Calculated properties

Task: estimate the PBEsol on rescaled r²SCAN geometries result for an extra S atom in amorphous W2N (mean over cells, most stable site half filled in equilibrium with ideal triplet S2 gas) (remark: not checked against measurements; a site's energy may be too low, if the glass itself settled; a cell of the glass isn't fully settled; a most stable site has a host atom moved to another place, and a lower one may have been missed; the glass itself settled at a site, which makes this unsure; a learned potential made the glass).
Answer: log10 of the gas pressure in bar (25 °C) -60.1, log10 of the gas pressure in bar (100 °C) -45.9 and log10 of the gas pressure in bar (400 °C) -20.9

Q: What does DFT-r2SCAN give for an additional N atom in a-Mo2C (mean over cells, most stable site half filled in equilibrium with ideal N2 gas) (remark: not checked against measurements; a most stable site has a host atom moved to another place, and a lower one may have been missed; a cell of the glass isn't fully settled; a learned potential made the glass)?
A: The log10 of the gas pressure in bar (25 °C) is -31.9, the log10 of the gas pressure in bar (100 °C) is -23.6 and the log10 of the gas pressure in bar (400 °C) is -9.1.

Q: What does PBEsol on rescaled r²SCAN geometries give for an additional S atom in a-Ti37Al27C36 (mean over cells, most stable site half filled in equilibrium with ideal triplet S2 gas) (remark: not checked against measurements; a site's energy may be too low, if the glass itself settled; a cell of the glass isn't fully settled; a most stable site has a host atom moved to another place, and a lower one may have been missed; the glass itself settled at a site, which makes this unsure; a learned potential made the glass)?
A: The log10 of the gas pressure in bar (25 °C) is -72.6, the log10 of the gas pressure in bar (100 °C) is -56.0 and the log10 of the gas pressure in bar (400 °C) is -26.7.

Q: What does DFT-r2SCAN give for an additional Ar atom in a-Ti35Al15N50 (mean over cells, most stable site half filled in equilibrium with ideal Ar gas) (remark: not checked against measurements; a site's energy may be too low, if the glass itself settled; a cell of the glass isn't fully settled; a most stable site has a host atom moved to another place, and a lower one may have been missed; the glass itself settled at a site, which makes this unsure; a learned potential made the glass)?
A: The log10 of the gas pressure in bar (25 °C) is 47.8, the log10 of the gas pressure in bar (100 °C) is 39.5 and the log10 of the gas pressure in bar (400 °C) is 24.8.

Q: What does RPBE on rescaled r²SCAN geometries give for an additional F atom in a-W4N (mean over cells, most stable site half filled in equilibrium with ideal F2 gas) (remark: not checked against measurements; a most stable site has a host atom moved to another place, and a lower one may have been missed; the glass itself settled at a site, which makes this unsure; a cell of the glass isn't fully settled; a learned potential made the glass)?
A: The log10 of the gas pressure in bar (25 °C) is -49.5, the log10 of the gas pressure in bar (100 °C) is -37.8 and the log10 of the gas pressure in bar (400 °C) is -17.1.